{"compound": "C14H4S12", "space_group": "P-1, no. 2", "method": "HSE06+D3(BJ)", "mean electron effective mass [electron masses]": 2.51}
{"compound": "Br1 Ca2 Co1 O3", "space_group": "P4/nmm, no. 129", "method": "r2SCAN+D3(BJ)", "mean electron effective mass [electron masses]": 0.47}
{"compound": "Cd1 Hg2 Mg1 S4", "space_group": "Pmm2, no. 25", "method": "r²SCAN", "mean electron effective mass [electron masses]": 0.13}
{"compound": "Al4 N5 Sc1", "space_group": "Immm, no. 71", "method": "DFT-LDA", "mean electron effective mass [electron masses]": 0.50}
{"compound": "C10H8ClNO2S", "space_group": "P-1", "method": "HISS", "remark": "doubtful", "mean electron effective mass [electron masses]": 3.76}
{"compound": "H8 N2 Si2", "space_group": "P21/c, no. 14", "method": "PBEsol+D3(BJ)", "mean electron effective mass [electron masses]": 0.67}
{"compound": "BeZnSe2", "space_group": "Cm", "method": "r²SCAN", "mean electron effective mass [electron masses]": 0.19}
{"compound": "alpha-N", "space_group": "Pa-3, no. 205", "system": "ε = -3.6% along [110], all other strain components zero", "method": "rev-vdW-DF2", "mean electron effective mass [electron masses]": 1.69}
{"compound": "Ga1 In1 O4 Zn1", "space_group": "R3m, no. 160", "method": "GGA-PBEsol", "mean electron effective mass [electron masses]": 0.19, "observed": "Ga1 In1 O4 Zn1 (amorphous): electron mass = 0.34 m_e"}
{"compound": "Au5 K7 O16 Sb4", "space_group": "P2, no. 3", "system": "keeping the K7Ag5Sb4O16 lattice", "method": "r²SCAN", "mean electron effective mass [electron masses]": 0.56}
{"compound": "Sn3Si2GeN8", "space_group": "Cm", "method": "r2SCAN+D3(BJ)", "mean electron effective mass [electron masses]": 0.26}
{"compound": "C1 F5 N1 S2", "space_group": "P-1, no. 2", "system": "+2% (100) biaxial strain, out-of-plane dimension fixed", "method": "rev-vdW-DF2", "remark": "doubtful: two programs disagree under rev-vdW-DF2", "mean electron effective mass [electron masses]": 2.90}
{"compound": "Cd1 S4 Sc2", "space_group": "R-3m, no. 166", "method": "r2SCAN+D3(BJ)", "mean electron effective mass [electron masses]": 0.87}
{"compound": "CH4N2Se", "space_group": "P4/nmm", "system": "at 2 GPa", "method": "HSE06+D3", "mean electron effective mass [electron masses]": 0.72}
{"compound": "SiN2", "space_group": "Pa-3", "system": "+2.4% uniaxial strain along [001], other dimensions held", "method": "r²SCAN", "mean electron effective mass [electron masses]": 0.62}
{"compound": "Al4 Ga1 N5", "space_group": "I4/m, no. 87", "method": "mTASK", "mean electron effective mass [electron masses]": 0.56}